Calculated properties

Compound, Symmetry, Case, Method, Remark, Result
trigonal intermetallic Ru4Ir, "P-3m1, no. 164", -, DFT-LDA, -, density of states N(E) averaged over approximately E_F ± 0.2 eV 0.832 states/eV per atom
rhombohedral AlNbN2 (aluminum niobium nitride), "R-3m, no. 166", -, LDA (VWN), -, density of states N(E) averaged over approximately E_F ± 0.2 eV 0.226 states/eV per atom; average electron speed at the Fermi level 4.596 10⁵ m/s
TiPtS2Se2, C2/m, on the lattice of SnPtS2Se2, optB88-vdW, -, density of states N(E) averaged over approximately E_F ± 0.2 eV 0.333 states/eV per atom
MnFeGaAs, P21, -, GGA-PBE, -, density of states N(E) averaged over approximately E_F ± 0.2 eV 0.625 states/eV per atom; near-E_F spin polarization -57.43 %; maximum spin magnetic moment on a single atom 1.873 μ_B
monoclinic SnP2 (tin phosphide), "P21/m, no. 11", -, DFT-LDA, doubtful, density of states N(E) averaged over approximately E_F ± 0.2 eV 0.150 states/eV per atom
CdI2-type PdTe2, -, -, GGA-PBE, -, density of states N(E) averaged over approximately E_F ± 0.2 eV 0.497 states/eV per atom
tetragonal intermetallic PtHg2, "P4/mmm, no. 123", -, GGA-PBEsol, -, density of states N(E) averaged over approximately E_F ± 0.2 eV 0.332 states/eV per atom; average electron speed at the Fermi level 9.173 10⁵ m/s
rhombohedral AlB4N4P, "R3m, no. 160", -, GGA-PBE, -, density of states N(E) averaged over approximately E_F ± 0.2 eV 0.035 states/eV per atom
SnZnPF, P4/mmm, -, GGA-PBEsol, -, density of states N(E) averaged over approximately E_F ± 0.2 eV 0.358 states/eV per atom; Voigt–Reuss–Hill shear modulus 26.24 GPa; Young's modulus E in the Hill approximation 69.96 GPa; C11 82.61 GPa; C12 56.43 GPa; C13 40.49 GPa
monoclinic intermetallic TaTiAl6, "C2/m, no. 12", -, r²SCAN+SOC, -, density of states N(E) averaged over approximately E_F ± 0.2 eV 0.290 states/eV per atom
SnGe, Cm, +0.5% biaxial strain in the (001) plane, r²SCAN, -, density of states N(E) averaged over approximately E_F ± 0.2 eV 0.399 states/eV per atom
trigonal SnSi4C3Ge2, "P3m1, no. 156", -, rVV10, -, density of states N(E) averaged over approximately E_F ± 0.2 eV 0.230 states/eV per atom
rhombohedral Fe2NF, "R-3m, no. 166", -, revPBE, -, density of states N(E) averaged over approximately E_F ± 0.2 eV 0.644 states/eV per atom; average electron speed at the Fermi level 2.298 10⁵ m/s; near-E_F spin polarization -46.95 %; maximum spin magnetic moment on a single atom 1.380 μ_B
hexagonal HfMoN2 (hafnium molybdenum nitride), "P63/mmc, no. 194", at a pressure of 4 GPa, GGA-PBEsol, -, density of states N(E) averaged over approximately E_F ± 0.2 eV 0.516 states/eV per atom
orthorhombic FeSb2 (iron antimonide), "Pnnm, no. 58", -, GGA-PBE, doubtful, density of states N(E) averaged over approximately E_F ± 0.2 eV 0.528 states/eV per atom
tetragonal Bi2RuScO6 (bismuth ruthenium scandium oxide), "P4/mmm, no. 123", -, GGA-PBE, -, density of states N(E) averaged over approximately E_F ± 0.2 eV 0.342 states/eV per atom; near-E_F spin polarization -36.96 %; maximum spin magnetic moment on a single atom 0.668 μ_B